{"formula": "cubic La-Rh-Sn compound La3Rh4Sn4", "sg": "I-43m", "xc": "r2SCAN", "Rh–Sn nearest-neighbor distance [angstrom]": 2.53, "La–Sn nearest-neighbor distance [angstrom]": 3.31}
{"formula": "tetragonal Ca-Ir-Sn compound CaIrSn3", "sg": "I4mm", "xc": "r2SCAN", "Ir–Sn nearest-neighbor distance [angstrom]": 2.52, "Ca–Sn nearest-neighbor distance [angstrom]": 3.47}